Computed values

| compound | space group | method | remark | thermopower at 600 K from DMFT [μV K⁻¹] |
|---|---|---|---|---|
| tetragonal AlFeSi | I4mm | r2SCAN+DMFT at 600 K with a fixed double counting, paramagnetic, with an assumed rate for phonons | - | -64.4 |
| rhombohedral Pd6Rh7 | R-3m | r2SCAN+DMFT at 600 K with a fixed double counting, paramagnetic, with an assumed rate for phonons | with mostly assumed scattering | -15.8 |